Simulation summary

The reaction C6H15OSi* + H* → C6H16OSi at a full inhibitor layer of (tert-butyl)(dimethylamino)dimethylsilane (bound by SiMe2(tBu)(NMe2) + H* → SiC6H15* + C2H7N; 2.1 per nm²) on amorphous SiO₂ surface bearing 4.1 OH groups per nm² (A = 1.45 nm² per cell) was studied in r²SCAN+rVV10 (remark: one patch of a glass that a learned potential made; the slab has a lower form), where its r(O–Si) for the bond formed, product structure equals 1.65 angstrom.